{"formula": "GeSi₂O₆", "sg": "C2, No. 5", "case": "sheared by +3% between the [100] and [010] axes", "xc": "PBE", "remark": "doubtful", "orientationally averaged effective hole mass (harmonic average) [m0]": 3.468}
{"formula": "BaMnAsCl", "sg": "Cm, No. 8", "xc": "rev-vdW-DF2", "remark": "doubtful", "orientationally averaged effective hole mass (harmonic average) [m0]": 1.073}
{"formula": "Pb₂SO₅", "sg": "C2/m, No. 12", "xc": "PBE", "orientationally averaged effective hole mass (harmonic average) [m0]": 2.064}
{"formula": "silicon dioxide", "sg": "Fd3̄m, No. 227", "case": "under uniaxial strain of +3.6% in the [001] direction", "xc": "PBE", "remark": "doubtful", "orientationally averaged effective hole mass (harmonic average) [m0]": 1.380}
{"formula": "strontium aluminum tantalate", "sg": "P4/mmm, No. 123", "case": "ε_biax = +1% in the (001) plane", "xc": "r2SCAN", "remark": "doubtful", "orientationally averaged effective hole mass (harmonic average) [m0]": 1.283}
{"formula": "BaSnZr2O6", "sg": "Pmm2", "case": "-1.2% biaxial strain in the (010) plane", "xc": "r2SCAN", "remark": "doubtful", "orientationally averaged effective hole mass (harmonic average) [m0]": 1.984}
{"formula": "Al₆PAs₅", "sg": "Pm, No. 6", "case": "-4.5% biaxial strain parallel to (001), zero out-of-plane strain", "xc": "rSCAN", "orientationally averaged effective hole mass (harmonic average) [m0]": 0.300}
{"formula": "TiSiC2", "sg": "P3m1", "case": "+1.5% biaxial strain in the (0001) plane", "xc": "PBEsol", "remark": "doubtful", "orientationally averaged effective hole mass (harmonic average) [m0]": 1.431}
{"formula": "BaSn₃O₄", "sg": "Cm, No. 8", "xc": "PBE", "remark": "doubtful", "orientationally averaged effective hole mass (harmonic average) [m0]": 1.239}
{"formula": "RbSnBr3", "sg": "Pm-3m", "case": "+0.5% biaxial strain in the (111) plane", "xc": "PBE+D3(BJ)+SOC", "remark": "doubtful: the gap is so narrow that the bands may be inverted", "orientationally averaged effective hole mass (harmonic average) [m0]": 0.048}
{"formula": "GaScAl₂O₆", "sg": "Imm2, No. 44", "xc": "PBEsol", "remark": "doubtful", "orientationally averaged effective hole mass (harmonic average) [m0]": 1.350}
{"formula": "trisodium vanadate", "sg": "I4̄2m, No. 121", "xc": "PBEsol", "remark": "doubtful", "orientationally averaged effective hole mass (harmonic average) [m0]": 6.754}
{"formula": "CdCl2", "sg": "R-3m", "xc": "PBE+D3(BJ)", "remark": "doubtful", "orientationally averaged effective hole mass (harmonic average) [m0]": 1.353}
{"formula": "CuBiBr₂I₂", "sg": "P2/m, No. 10", "case": "under an applied pressure of 1.5 GPa", "xc": "LDA+U", "orientationally averaged effective hole mass (harmonic average) [m0]": 0.689}
{"formula": "CaIn₂Se₄", "sg": "Aem2, No. 39", "xc": "PBE", "remark": "doubtful", "orientationally averaged effective hole mass (harmonic average) [m0]": 0.952}
{"formula": "GaAl₅P₆", "sg": "Cm, No. 8", "xc": "PBEsol", "orientationally averaged effective hole mass (harmonic average) [m0]": 0.316}
{"formula": "CaPb₂Sn₃O₉", "sg": "P4mm, No. 99", "xc": "PBEsol", "remark": "doubtful", "orientationally averaged effective hole mass (harmonic average) [m0]": 1.624}
{"formula": "SrAg₂O₂", "sg": "I4₁/amd, No. 141", "xc": "PBEsol", "orientationally averaged effective hole mass (harmonic average) [m0]": 0.473}
{"formula": "HfWO5", "sg": "Pmn21", "case": "-1.5% uniaxial strain along [100], other dimensions held", "xc": "RPBE", "remark": "doubtful", "orientationally averaged effective hole mass (harmonic average) [m0]": 1.566}
{"formula": "ordered Mg₀.₅Zn₀.₅SiN₂", "sg": "Pc, No. 7", "case": "under an applied pressure of 10 GPa", "xc": "r2SCAN+rVV10", "orientationally averaged effective hole mass (harmonic average) [m0]": 1.106}
{"formula": "ordered CuIn₀.₇₅Ga₀.₂₅O₂", "sg": "P3̄m1, No. 164", "xc": "PBEsol", "remark": "doubtful", "orientationally averaged effective hole mass (harmonic average) [m0]": 2.721}
{"formula": "ordered Hf₀.₅Ti₀.₅O₂", "sg": "Pmc2₁, No. 26", "case": "ε_biax = -1.5% in the (100) plane", "xc": "AM05", "orientationally averaged effective hole mass (harmonic average) [m0]": 3.972}
{"formula": "lead(II) selenide", "sg": "Cmcm, No. 63", "xc": "LDA", "remark": "doubtful", "orientationally averaged effective hole mass (harmonic average) [m0]": 0.155, "measured": "PbSe (Fm-3m): hole mass = 0.34 m_e (300 K)"}
{"formula": "zinc-blende aluminium phosphide", "case": "ε_biax = +1.6% in the (001) plane", "xc": "PBE", "orientationally averaged effective hole mass (harmonic average) [m0]": 0.366, "E_strained − E_unstrained [meV atom⁻¹]": 4.050, "mean in-plane stress (negative in compression) [GPa]": 1.936}
{"formula": "Li2TaNbO6", "sg": "C2", "xc": "SCAN", "remark": "doubtful", "orientationally averaged effective hole mass (harmonic average) [m0]": 1.458}
{"formula": "indium monosulfide", "case": "two-dimensional crystal, ε_yy = +3.2%, other strain components zero, y in-plane and ⊥ shortest lattice vector", "xc": "PBEsol", "remark": "doubtful", "orientationally averaged effective hole mass (harmonic average) [m0]": 3.539}
{"formula": "ordered AlP₀.₅Sb₀.₅", "sg": "R3m, No. 160", "xc": "revPBE", "remark": "doubtful: the differences between the cells may be largely numerical noise or rounding", "orientationally averaged effective hole mass (harmonic average) [m0]": 0.224}
{"formula": "Ca₂In₂O₅", "sg": "C2/c, No. 15", "xc": "LDA", "orientationally averaged effective hole mass (harmonic average) [m0]": 0.674, "total-energy difference E − E_Ima2 [meV atom⁻¹]": 74.26}
{"formula": "ScSn₂NbO₆", "sg": "Amm2, No. 38", "xc": "r2SCAN", "orientationally averaged effective hole mass (harmonic average) [m0]": 0.614}
{"formula": "Sn2ZrTiO6", "sg": "Pmm2", "case": "+3% uniaxial strain along [010]", "xc": "PBEsol", "orientationally averaged effective hole mass (harmonic average) [m0]": 0.482, "E_strained − E_unstrained [meV atom⁻¹]": 5.123, "uniaxial stress σ (positive in tension) [GPa]": 4.217}
{"formula": "La₃NbO₇", "sg": "Cmcm, No. 63", "xc": "PBE", "orientationally averaged effective hole mass (harmonic average) [m0]": 2.224}
{"formula": "ordered Cd₀.₆Mg₀.₂Zn₀.₂Se₀.₂Te₀.₈", "sg": "C222, No. 21", "xc": "r2SCAN", "orientationally averaged effective hole mass (harmonic average) [m0]": 0.271}